W7Ta (#71) by PBEsol -> density of states within about 0.2 eV of the Fermi level 0.381 states/eV per atom